Relaxed structures from a DFT study of the reaction O-Sn(NMe2)3* + H2O → O-Sn(NMe2)2(OH)* + HNMe2 (co-reactant's ligand exchange; following O-H* + Sn(NMe2)4 → O-Sn(NMe2)3* + HNMe2; the grafted Sn is bonded to one O and one OH of the surface) on hydroxylated β-Ga2O3(010), with 5.8 terminal OH and 5.8 bridging OH per nm²

They can include metastable forms and reference structures, such as a clean host or a free molecule. Learned potentials proposed many of the starting structures, and made any amorphous part.

A slab (C6Ga48H51N3O89Sn), relaxed in r2SCAN+rVV10 with the first 64 atoms held:
198
Lattice="11.595 0 0 -2.9132 11.8541 0 0 0 27.5" pbc="T T F"
H 0.086 2.013 6
H 5.876 2.017 6.003
H 3.481 5.823 6.08
H 9.279 5.826 6.08
H 0.776 6.104 6.14
H 6.575 6.106 6.142
H 3.143 9.469 6.338
H 8.938 9.467 6.337
O 2.661 6.245 6.366
O 8.458 6.245 6.366
O -0.102 5.953 6.536
O 5.697 5.956 6.538
O 2.764 10.25 6.752
O 8.56 10.249 6.75
O -0.211 1.915 6.909
O 5.583 1.913 6.912
H -0.789 7.461 7.334
H 5.008 7.463 7.335
H 4.661 0.448 7.402
H 10.461 0.448 7.402
H -1.98 11.414 7.382
H 3.818 11.414 7.382
H 4.384 3.201 7.571
H 10.173 3.206 7.567
Ga 0.117 4.928 8.009
Ga 5.914 4.929 8.009
Ga 2.827 6.977 7.999
Ga 8.624 6.977 8
O 1.466 0.061 8.066
O 7.262 0.062 8.067
O -1.32 7.886 8.054
O 4.476 7.888 8.054
O 1.3 11.826 8.138
O 7.098 11.827 8.137
O 1.547 3.789 8.156
O 7.344 3.789 8.156
O 4.306 3.982 8.152
O 10.102 3.982 8.155
O 1.374 8.075 8.206
O 7.172 8.075 8.206
Ga 1.709 9.922 8.244
Ga 7.506 9.922 8.244
Ga 1.116 1.959 8.26
Ga 6.912 1.959 8.261
Ga 2.921 4.041 9.534
Ga 8.717 4.042 9.535
Ga 4.236 1.048 9.644
Ga 10.034 1.049 9.644
O 2.686 2.036 9.598
O 8.483 2.036 9.598
O 0.06 5.902 9.586
O 5.857 5.903 9.587
O 2.857 5.961 9.554
O 8.654 5.961 9.554
Ga -0.03 7.827 9.558
Ga 5.768 7.827 9.558
O 0.17 9.834 9.603
O 5.967 9.835 9.604
Ga -1.381 10.825 9.586
Ga 4.416 10.825 9.586
O 2.834 9.941 9.747
O 8.632 9.941 9.747
O 0.026 1.931 9.768
O 5.823 1.93 9.769
O 4.153 3.982 11.049
O -1.289 7.878 11.047
O 1.54 3.851 11.117
O 7.342 3.865 11.144
O 9.935 3.989 11.074
Ga -0.041 4.838 11.071
Ga 5.763 4.852 11.091
Ga 2.907 7.006 11.068
Ga 8.697 7 11.077
O 4.516 7.877 11.062
O 1.333 8.008 11.138
O 7.127 8.004 11.149
O -1.4 11.817 11.149
O 4.4 11.826 11.146
O 4.278 0.045 11.182
O 10.064 0.036 11.179
Ga 1.326 1.874 11.212
Ga 7.129 1.89 11.209
Ga 1.548 9.988 11.202
Ga 7.351 9.976 11.211
O 2.772 2.063 12.64
Ga 2.969 4.043 12.553
Ga 8.78 4.067 12.621
O 0.029 5.888 12.58
O 5.849 5.892 12.613
O 2.824 5.956 12.574
O 8.621 5.984 12.616
Ga -0.108 7.804 12.563
Ga 5.669 7.8 12.617
O 0.1 9.797 12.632
Ga 4.354 1.083 12.706
Ga 10.139 1.069 12.707
O 0.151 1.931 12.717
O 5.959 1.958 12.726
O 8.564 2.075 12.653
O 5.898 9.78 12.655
O 2.722 9.946 12.728
O 8.518 9.922 12.737
Ga -1.474 10.806 12.693
Ga 4.338 10.803 12.681
O 4.269 3.996 14.015
O 1.574 3.872 14.121
O 9.993 4.011 14.114
Ga -0.002 4.852 14.1
Ga 2.852 6.907 14.141
O 4.44 7.814 14.102
O -1.361 7.853 14.057
O 10.053 0.015 14.209
O 4.284 0.066 14.234
Ga 1.403 1.908 14.231
Ga 7.221 1.918 14.2
O 7.404 3.937 14.232
Ga 5.842 4.909 14.167
Ga 8.636 6.985 14.153
O 1.33 7.989 14.163
O 7.08 7.959 14.231
Ga 7.237 9.949 14.219
Ga 1.457 9.993 14.188
O 4.367 11.835 14.205
O -1.409 11.851 14.221
Ga 3.152 4.04 15.498
Ga -0.167 7.885 15.502
O 0.079 9.759 15.531
O 0.069 1.899 15.64
O 8.555 2.092 15.612
O 2.804 2.198 15.636
O 0.147 5.961 15.572
O 5.815 9.74 15.61
O 5.909 1.946 15.679
Ga 8.868 3.97 15.727
O 2.684 5.832 15.655
O 5.766 5.937 15.697
O 8.773 5.944 15.721
Ga 5.56 7.866 15.707
O 8.558 9.969 15.692
Ga 10.028 1.018 15.757
Ga 4.248 1.089 15.781
O 2.725 9.969 15.785
Ga -1.374 10.838 15.763
Ga 4.397 10.865 15.764
H 1.103 5.859 15.858
H -0.128 2.744 16.124
H 9.487 6.298 16.286
H 6.477 1.595 16.392
H 8.034 10.372 16.421
H 2.17 10.473 16.44
H 3.281 6.881 16.459
H 3.208 8.513 16.519
O 3.772 7.741 16.765
O 10.392 3.773 16.873
O 4.378 4.058 17.022
H 8.309 7.745 17.066
O -0.893 7.679 17.189
O 4.434 0.049 17.266
O 10.182 0.03 17.276
O 4.395 11.81 17.32
O -1.193 11.49 17.437
H -1.079 8.525 17.611
H 0.626 11.728 17.619
H 0.966 0.177 17.699
H 10.159 3.264 17.656
Sn 5.857 5.465 17.669
N 6.289 7.627 17.706
H 3.529 11.731 17.749
H 6.388 11.743 17.655
H 4.045 3.619 17.816
N 7.62 4.295 17.781
H -0.059 4.904 17.841
C 7.68 8.065 17.884
H 7.697 9.157 17.928
H 6.369 2.588 17.999
H 9.108 5.789 18.183
H 0.098 6.349 18.21
H 8.079 2.292 18.309
C 7.268 3.014 18.437
O 0.438 5.473 18.454
H 5.423 9.393 18.475
H 2.939 5.464 18.562
C 8.569 4.996 18.691
H 8.102 7.703 18.828
C 5.524 8.338 18.755
H 4.535 7.922 18.893
H 9.309 4.295 19.08
H 7.081 3.147 19.508
N 4.855 5.181 19.455
C 3.441 5.542 19.524
H 8.066 5.425 19.563
H 6.07 8.294 19.702
H 3.278 6.565 19.896
H 2.923 4.866 20.215
H 6.531 5.099 20.742
C 5.495 5.436 20.732
H 5.471 6.495 21.036
H 4.967 4.871 21.511

A slab (C6Ga48H51N3O89Sn), relaxed in r2SCAN+rVV10 with the first 64 atoms held:
198
Lattice="11.595 0 0 -2.9132 11.8541 0 0 0 27.5" pbc="T T F"
H 0.086 2.013 6
H 5.876 2.017 6.003
H 3.481 5.823 6.08
H 9.279 5.826 6.08
H 0.776 6.104 6.14
H 6.575 6.106 6.142
H 3.143 9.469 6.338
H 8.938 9.467 6.337
O 2.661 6.245 6.366
O 8.458 6.245 6.366
O -0.102 5.953 6.536
O 5.697 5.956 6.538
O 2.764 10.25 6.752
O 8.56 10.249 6.75
O -0.211 1.915 6.909
O 5.583 1.913 6.912
H -0.789 7.461 7.334
H 5.008 7.463 7.335
H 4.661 0.448 7.402
H 10.461 0.448 7.402
H -1.98 11.414 7.382
H 3.818 11.414 7.382
H 4.384 3.201 7.571
H 10.173 3.206 7.567
Ga 0.117 4.928 8.009
Ga 5.914 4.929 8.009
Ga 2.827 6.977 7.999
Ga 8.624 6.977 8
O 1.466 0.061 8.066
O 7.262 0.062 8.067
O -1.32 7.886 8.054
O 4.476 7.888 8.054
O 1.3 11.826 8.138
O 7.098 11.827 8.137
O 1.547 3.789 8.156
O 7.344 3.789 8.156
O 4.306 3.982 8.152
O 10.102 3.982 8.155
O 1.374 8.075 8.206
O 7.172 8.075 8.206
Ga 1.709 9.922 8.244
Ga 7.506 9.922 8.244
Ga 1.116 1.959 8.26
Ga 6.912 1.959 8.261
Ga 2.921 4.041 9.534
Ga 8.717 4.042 9.535
Ga 4.236 1.048 9.644
Ga 10.034 1.049 9.644
O 2.686 2.036 9.598
O 8.483 2.036 9.598
O 0.06 5.902 9.586
O 5.857 5.903 9.587
O 2.857 5.961 9.554
O 8.654 5.961 9.554
Ga -0.03 7.827 9.558
Ga 5.768 7.827 9.558
O 0.17 9.834 9.603
O 5.967 9.835 9.604
Ga -1.381 10.825 9.586
Ga 4.416 10.825 9.586
O 2.834 9.941 9.747
O 8.632 9.941 9.747
O 0.026 1.931 9.768
O 5.823 1.93 9.769
O 4.154 3.978 11.048
O -1.289 7.879 11.041
O 1.538 3.849 11.123
O 7.344 3.86 11.146
O 9.938 3.988 11.073
Ga -0.041 4.842 11.074
Ga 5.766 4.85 11.09
Ga 2.911 7.008 11.065
Ga 8.694 7.003 11.071
O 4.52 7.877 11.061
O 1.334 8.011 11.142
O 7.127 8.008 11.141
O -1.401 11.818 11.15
O 4.395 11.826 11.146
O 4.277 0.047 11.182
O 10.063 0.039 11.18
Ga 1.323 1.872 11.211
Ga 7.13 1.889 11.211
Ga 1.547 9.989 11.204
Ga 7.345 9.979 11.21
O 2.768 2.058 12.646
Ga 2.974 4.042 12.551
Ga 8.788 4.067 12.624
O 0.039 5.891 12.586
O 5.84 5.887 12.611
O 2.819 5.955 12.572
O 8.621 5.982 12.602
Ga -0.121 7.81 12.561
Ga 5.682 7.803 12.621
O 0.096 9.808 12.636
O 5.89 9.795 12.649
Ga 4.356 1.084 12.705
Ga 10.136 1.052 12.72
O 0.147 1.924 12.721
O 5.967 1.944 12.734
O 8.568 2.07 12.659
O 2.711 9.948 12.736
O 8.507 9.932 12.736
Ga -1.484 10.806 12.695
Ga 4.328 10.808 12.684
O 4.29 3.96 14.01
O -1.384 7.893 14.03
O 1.589 3.866 14.134
O 9.992 4.02 14.113
Ga 0.011 4.848 14.098
Ga 2.828 6.958 14.107
Ga 8.619 7.007 14.125
O 4.421 7.834 14.07
O 10.061 0.002 14.231
O 4.27 0.063 14.234
Ga 1.392 1.898 14.223
Ga 7.241 1.924 14.208
O 7.405 3.932 14.233
Ga 5.848 4.913 14.166
O 1.285 7.985 14.162
O 7.054 7.96 14.178
Ga 7.217 9.923 14.222
Ga 1.435 9.989 14.194
O -1.419 11.842 14.234
O 4.378 11.836 14.217
Ga 3.167 4.018 15.477
Ga -0.214 7.876 15.507
O 8.591 2.117 15.623
O 2.811 2.177 15.646
O 2.73 5.812 15.57
O 0.092 5.981 15.551
O 0.064 9.748 15.574
O 5.807 9.703 15.635
O 0.073 1.925 15.654
O 5.919 1.941 15.699
Ga 8.854 4.013 15.749
O 5.761 5.922 15.707
O 8.711 5.995 15.696
O 8.548 9.923 15.703
Ga 10.042 1.022 15.768
Ga 4.267 1.071 15.778
Ga 5.415 7.845 15.752
O 2.704 9.981 15.761
Ga -1.399 10.821 15.772
Ga 4.389 10.834 15.759
H -0.138 2.798 16.09
H -0.269 5.468 16.308
H 9.341 6.448 16.301
H 3.148 6.466 16.268
H 6.486 1.534 16.386
H 8.012 10.323 16.423
H 2.153 10.454 16.434
H 3.173 8.409 16.582
O 10.537 3.976 16.73
O 3.762 7.652 16.73
O 4.266 4.141 17.107
O -1.084 7.597 17.118
H 8.187 7.735 17.166
O 10.207 0.018 17.282
O 4.405 0.057 17.288
O 4.385 11.816 17.298
H 2.084 2.195 17.429
O -1.299 11.588 17.415
H -1.311 8.411 17.576
H 0.601 11.734 17.637
H 0.735 0.043 17.677
H 10.525 3.822 17.676
N 7.711 4.261 17.654
Sn 5.868 5.419 17.676
H 6.414 11.725 17.664
H 3.72 3.747 17.815
N 6.177 7.571 17.796
H 3.538 11.705 17.755
H 6.476 2.54 17.902
C 7.546 8.063 17.973
H 7.521 9.157 17.966
H 8.196 2.267 18.195
O 2.117 2.739 18.24
H 9.107 5.817 18.177
C 7.378 2.977 18.322
H 5.104 9.302 18.346
C 8.598 4.966 18.62
C 5.34 8.318 18.764
H 7.984 7.757 18.932
H 2.059 2.101 18.956
H 9.349 4.271 19.006
H 4.41 7.804 18.983
H 4.514 3.149 19.375
H 7.201 3.137 19.39
H 8.033 5.294 19.498
N 5.365 5.074 19.631
H 5.892 8.484 19.693
C 4.656 3.918 20.134
H 6.502 6.691 20.35
H 3.666 4.178 20.54
C 5.861 5.891 20.713
H 5.228 3.444 20.946
H 5.047 6.358 21.289
H 6.456 5.29 21.42

A slab (C6Ga48H51N3O89Sn), relaxed in r2SCAN+rVV10 with the first 64 atoms held:
198
Lattice="11.595 0 0 -2.9132 11.8541 0 0 0 27.5" pbc="T T F"
H 0.086 2.013 6
H 5.876 2.017 6.003
H 3.481 5.823 6.08
H 9.279 5.826 6.08
H 0.776 6.104 6.14
H 6.575 6.106 6.142
H 3.143 9.469 6.338
H 8.938 9.467 6.337
O 2.661 6.245 6.366
O 8.458 6.245 6.366
O -0.102 5.953 6.536
O 5.697 5.956 6.538
O 2.764 10.25 6.752
O 8.56 10.249 6.75
O -0.211 1.915 6.909
O 5.583 1.913 6.912
H -0.789 7.461 7.334
H 5.008 7.463 7.335
H 4.661 0.448 7.402
H 10.461 0.448 7.402
H -1.98 11.414 7.382
H 3.818 11.414 7.382
H 4.384 3.201 7.571
H 10.173 3.206 7.567
Ga 0.117 4.928 8.009
Ga 5.914 4.929 8.009
Ga 2.827 6.977 7.999
Ga 8.624 6.977 8
O 1.466 0.061 8.066
O 7.262 0.062 8.067
O -1.32 7.886 8.054
O 4.476 7.888 8.054
O 1.3 11.826 8.138
O 7.098 11.827 8.137
O 1.547 3.789 8.156
O 7.344 3.789 8.156
O 4.306 3.982 8.152
O 10.102 3.982 8.155
O 1.374 8.075 8.206
O 7.172 8.075 8.206
Ga 1.709 9.922 8.244
Ga 7.506 9.922 8.244
Ga 1.116 1.959 8.26
Ga 6.912 1.959 8.261
Ga 2.921 4.041 9.534
Ga 8.717 4.042 9.535
Ga 4.236 1.048 9.644
Ga 10.034 1.049 9.644
O 2.686 2.036 9.598
O 8.483 2.036 9.598
O 0.06 5.902 9.586
O 5.857 5.903 9.587
O 2.857 5.961 9.554
O 8.654 5.961 9.554
Ga -0.03 7.827 9.558
Ga 5.768 7.827 9.558
O 0.17 9.834 9.603
O 5.967 9.835 9.604
Ga -1.381 10.825 9.586
Ga 4.416 10.825 9.586
O 2.834 9.941 9.747
O 8.632 9.941 9.747
O 0.026 1.931 9.768
O 5.823 1.93 9.769
O 4.152 3.987 11.048
O 1.54 3.86 11.125
O 7.344 3.859 11.142
O 9.936 3.986 11.073
Ga -0.046 4.845 11.077
Ga 5.768 4.848 11.086
Ga 2.906 7.008 11.067
Ga 8.696 6.997 11.076
O -1.286 7.871 11.058
O 4.518 7.875 11.064
O 1.327 8.002 11.138
O 7.13 8.005 11.143
O -1.398 11.823 11.147
O 4.399 11.824 11.142
O 4.273 0.048 11.187
O 10.07 0.04 11.181
Ga 1.326 1.879 11.214
Ga 7.129 1.885 11.21
Ga 1.541 9.987 11.197
Ga 7.349 9.979 11.208
O 2.769 2.075 12.647
Ga 2.974 4.059 12.55
Ga 8.779 4.052 12.623
O 0.024 5.879 12.604
O 5.861 5.887 12.602
O 2.824 5.973 12.588
O 8.633 5.978 12.61
Ga -0.115 7.803 12.582
Ga 5.682 7.797 12.613
O 0.1 9.798 12.63
O 5.899 9.784 12.646
Ga 4.346 1.087 12.714
Ga 10.142 1.074 12.71
O 0.154 1.943 12.722
O 5.957 1.946 12.725
O 8.559 2.059 12.651
O 2.719 9.926 12.705
O 8.523 9.93 12.726
Ga -1.469 10.81 12.691
Ga 4.332 10.793 12.671
O 4.276 4.001 14.006
O 9.978 3.97 14.114
Ga -0.018 4.819 14.102
Ga 2.86 6.976 14.13
Ga 8.637 6.994 14.136
O 4.477 7.799 14.118
O -1.358 7.872 14.103
O 1.497 0.001 14.221
O 10.065 0.023 14.215
O 4.291 0.062 14.241
Ga 1.4 1.905 14.238
Ga 7.212 1.888 14.204
O 1.578 3.88 14.158
O 7.393 3.894 14.217
Ga 5.855 4.906 14.156
O 1.285 7.955 14.156
O 7.096 7.978 14.186
Ga 1.468 10.003 14.181
Ga 7.246 9.96 14.205
O 4.372 11.812 14.203
Ga 3.157 3.996 15.479
Ga -0.121 7.913 15.535
O 0.09 9.796 15.518
O 8.544 2.075 15.64
O 2.816 2.167 15.631
O 2.704 5.828 15.605
O -0.034 5.959 15.576
O 5.86 9.74 15.618
O 2.837 9.786 15.559
O 0.058 1.91 15.653
O 5.902 1.906 15.692
Ga 8.783 3.956 15.737
O 8.775 5.94 15.687
O 5.925 5.95 15.655
Ga 5.644 7.868 15.697
O 8.571 9.946 15.674
Ga 4.382 10.799 15.74
Ga 4.252 1.029 15.819
Ga 10.024 1.013 15.773
Ga -1.378 10.845 15.763
H 9.702 6.075 15.954
H -0.146 2.765 16.114
H 3.259 6.353 16.29
H 6.478 1.545 16.395
H -0.137 5.442 16.397
H 2.444 9.536 16.432
H 8.035 10.321 16.406
O 10.435 3.914 16.778
O 4.158 7.287 16.931
O 4.331 4.165 17.012
H 8.62 7.586 17.127
O 10.193 0.018 17.286
O 4.325 11.74 17.296
O 4.315 0.178 17.423
O -0.398 7.801 17.368
H 3.671 7.92 17.474
O -1.274 11.467 17.458
H 0.819 0.054 17.716
H 3.382 0.074 17.703
H 10.328 3.693 17.705
N 7.546 4.307 17.724
Sn 5.813 5.635 17.651
N 6.593 7.68 17.724
H -0.857 8.591 17.68
H 3.452 11.667 17.71
H 6.403 11.718 17.667
H 4.102 3.624 17.777
H 6.211 2.663 17.902
C 8.01 8.001 17.917
H 1.156 8.646 17.906
H 8.134 9.088 17.926
O 1.97 9.188 18.008
H 1.659 10.114 18.023
H 9.14 5.668 18.154
H 7.895 2.286 18.276
C 7.113 3.045 18.37
H 5.725 9.512 18.356
H 2.939 5.547 18.609
C 8.525 4.926 18.654
C 5.874 8.493 18.731
H 8.38 7.641 18.884
H 4.906 8.077 18.997
H 9.174 4.152 19.079
H 6.894 3.196 19.433
N 4.858 5.317 19.467
H 8.042 5.404 19.511
C 3.461 5.723 19.55
H 6.463 8.559 19.651
H 3.324 6.785 19.812
H 2.961 5.135 20.331
H 6.542 5.207 20.734
C 5.527 5.603 20.723
H 5.571 6.674 20.974
H 4.985 5.106 21.538
